{"compound": "monoclinic ZrO2", "space_group": "P21/c", "system": "Y on Zr's site next to interstitial F, in its lowest form at each charge", "method": "HSE06 hybrid DFT", "remark": "not checked against measurements", "formation energy change ΔE_form at the VBM for defect charge -2 and a -1.5% hydrostatic change in cell volume [meV]": 178, "formation energy change ΔE_form at the VBM for defect charge -2 and a +1.5% hydrostatic change in cell volume [meV]": -135, "ΔE_form (-2% biaxial strain, (001) plane, q = -2, EF at VBM) [meV]": 415, "ΔE_form (+2% biaxial strain, (001) plane, q = -2, EF at VBM) [meV]": -265, "formation energy change ΔE_form at the VBM for defect charge -2 (uniaxial stress ∥ [100], -1% strain) [meV]": 66, "formation energy change ΔE_form at the VBM for defect charge -2 (uniaxial stress ∥ [100], +1% strain) [meV]": -61}
{"compound": "near-interfacial V_O defect with one N atom added, a-HfO2 on a-SiO2", "system": "1.2 Å into the amorphous HfO2 from interface 1", "method": "HISS", "remark": "one site in one model; shallow levels aren't counted; the passivant doesn't stay bonded at the defect; includes a wider rearrangement of the stack; a more oxidized form may be more stable", "q(EF = E_VBM), a-HfO2 [e]": 5, "stable charge state with the Fermi level at the conduction band minimum of a-HfO2 [e]": -1}
{"compound": "Si(001)-(2×1) reconstructed surface with no other adsorbates", "system": "reaction CH3* + H* → CH4(g) (recombinative desorption) at facing atoms of two dimer rows (Si-CH3 and Ge-H), 2.36 nm² cell", "method": "HSE06-D3(BJ)//r²SCAN+rVV10", "remark": "r2SCAN+rVV10 missed its lab check on barriers; a bare dimer is flat rather than buckled in some state; a spin crossing wasn't calculated", "energy barrier [eV]": 2.72}
{"compound": "CH2CHCH(ads) → CHCHCH(ads) + H(ads) on Si-terminated Mo5Si3(110)", "method": "optB88-vdW//rev-vdW-DF2", "remark": "not checked against measurements", "reaction energy relative to isolated adsorbed species, without coadsorbate interactions [eV]": -0.16}
{"compound": "tetragonal Ta4N3", "space_group": "I4/mmm", "system": "interstitial Ni (Ni_i) diffusion, vacancy-ordered rock-salt structure", "method": "HSE06 on r²SCAN geometries", "remark": "not checked against measurements; a lower path may be missing; a hybrid on so coarse a k-mesh is unreliable in a metal", "migration barrier within the (001) plane [eV]": 4.35}
{"compound": "β-Si3N4(0001) with 6.0 NH2 and 6.0 NH per nm²", "system": "etch step (*N)2(*NH)SiF + HF(g) + NH3(g) → (*N)2SiF2···*NH2 + NH3(g) (HF adding across the Si-N back bond (to *NH), with NH3 as the proton's relay), 1.50 nm² cell", "method": "transition-state theory on RPBE//r²SCAN+rVV10", "remark": "r2SCAN+rVV10 missed its lab check on barriers; this method's largest rise lies between other states", "log10 of the rate constant (s⁻¹) from the adsorbed state at 25 °C": -16.2, "log10 of the rate constant (s⁻¹) from the adsorbed state at 250 °C": -4.2, "log10 of the rate constant (s⁻¹) from the adsorbed state at 600 °C": 2.1}
{"compound": "short-circuited Mo(110)/Hf0.5Zr0.5O2(001)/Mo(110) capacitor with a polar Pca2_1 film", "system": "8 cation planes thick, ordered alloy, bcc Mo strained to fit the film, abrupt single-domain model, polarization counted from cubic fluorite, with Al in place of the metal of the electrode's first plane at its top interface, polarized toward the top interface", "method": "PBEsol on r²SCAN+rVV10 geometries", "remark": "the same calculation in HSE06 missed its lab check", "electron Schottky barrier height with polarization pointing away from the interface [eV]": 1.22, "electron SBH at the interface on the head side of the polarization vector [eV]": 0.43, "hole SBH at the interface on the tail side of the polarization vector [eV]": 2.80, "hole Schottky barrier height with polarization pointing toward the interface [eV]": 3.59}
{"compound": "rutile titanium(IV) oxide", "space_group": "P42/mnm", "system": "Ti-site W, net spin 0 μB at charge +2 and 1 μB at charge +1", "method": "HSE06 hybrid DFT", "remark": "depends on the cell's size; such energies were too low in their lab check", "vertical excitation energy from the defect level to the CBM, initial charge state +1 [eV]": 1.40}
{"compound": "Co–CH3CH(CH3)NC(CH3)NC(CH3)CH3 bond cleavage, Co(CH3CH(CH3)NC(CH3)NC(CH3)CH3)* → Co* + CH3CH(CH3)NC(CH3)NC(CH3)CH3*, on Co/Si-terminated CoSi (100)", "method": "optB88-vdW//rev-vdW-DF2", "remark": "this method puts whole depositions too far uphill", "reaction energy relative to isolated adsorbed species, without coadsorbate interactions [eV]": 0.48}
{"compound": "bixbyite diindium trioxide", "system": "O-site C adjacent to O-site F, charge 0, spin 1/2, about C1 symmetry, nucleus: C with 4 In at 2.11 to 2.33 Å, part of the defect and with the most spin", "method": "PBEsol on HSE06 geometries", "remark": "this charge is never the stable one", "isotropic HFCC for ¹³C [MHz]": 48.1, "dipolar ¹³C hyperfine coupling constant T (A∥ = a_iso + 2T) [MHz]": 48.3, "Voronoi spin population of the atom [electrons]": 0.611}
{"compound": "single In-for-Ti substitution 4.2 Å deep in the Si-terminated C49-TiSi2(021) slab", "system": "axes a < c < b", "method": "r²SCAN+rVV10 on rescaled rev-vdW-DF2 geometries", "remark": "the same calculation in rev-vdW-DF2 missed its lab check on pure metals; the real surface would probably be partly covered by its own adatoms", "In-on-Ti defect formation energy E_f (chemical potentials: gas-phase InH3 − 3/2 H2 for In, elemental solid for Ti) [eV]": 3.46}
{"compound": "α-aluminum(III) oxide", "space_group": "R-3c", "system": "Al-site Ca adjacent to Al-site Ca, charge -1, spin 1/2, about C1 symmetry, nucleus: Al with 6 O at 1.84 to 1.99 Å, 1.85 Å from the atom with the most spin", "method": "DD-PBE0 on HSE06 geometries", "remark": "the isotropic part lacks core polarization", "a_iso(²⁷Al) [MHz]": -12.6, "²⁷Al anisotropic hyperfine constant b (A∥ = a + 2b) [MHz]": 1.00}
{"compound": "monoclinic HfO2(-111) hydroxylated to 2.3 terminal OH/nm² and 2.3 bridging OH/nm²", "system": "reaction O-H* + GeI4 → O-GeI3* + HI (first ligand exchange), 1.31 nm² cell", "method": "HSE06-D3(BJ)//r²SCAN+rVV10", "remark": "not checked against measurements", "initial-state adsorption energy ΔE_ads (negative if energetically favourable) [eV]": -1.43, "overall reaction energy ΔE (isolated reactants → isolated products) [eV]": -0.63, "E(separated products) − E(separated reactants) at the best site found [eV]": -0.87, "reaction energy from isolated reactants to adsorbed products (before desorption) [eV]": -1.40, "desorption energy of the gas-phase product [eV]": 0.78}
{"compound": "amorphous GaZnO_x (Ga/Zn = 2/1)", "system": "Zn atom (bonded to 4 O; 3.97 Å from the defect) at interstitial H (charge -1; as a hydroxyl; nearest metals Ga at 2.5 Å, Zn at 2.5 Å, Zn at 2.5 Å, Ga at 3.0 Å and Ga at 3.0 Å)", "method": "r2SCAN meta-GGA", "remark": "not checked against measurements; a learned potential made the glass; metals trap two of the electrons; includes a lasting rearrangement of the glass; without the cell's charged background, about 0.2 eV higher per unit of positive charge; with the core hole its sign may differ", "initial-state Zn 1s core-level binding energy shift relative to the Zn average in the defect-free film [eV]": 0.21, "initial-state chemical shift of the Zn 1s XPS binding energy from the same atom's defect-free value [eV]": 0.17}
{"compound": "amorphous InZnO_x (In/Zn = 1/1)", "system": "O atom (bonded to 4 In at 2.09 to 2.29 Å), defect-free, quenched sample 5", "method": "HSE06 on r²SCAN geometries", "remark": "such values missed their lab check; a learned potential made the glass; the sign means little, as η is near 1", "oxygen-17 quadrupolar coupling C_Q [MHz]": -2.89}
{"compound": "(011) head-to-tail 90° domain wall in ferroelectric orthorhombic Hf0.5Zr0.5O2 (Pca21)", "system": "a twin that exchanges b and c, by the operation (a,c,b), cations ordered in planes that alternate along a", "method": "LDA on r²SCAN+rVV10 geometries", "remark": "not checked against measurements", "domain wall energy [mJ/m²]": 296.4, "Eb for whole-wall migration by one step, oxygen staying within its cation tetrahedron [mJ/m²]": 19.5}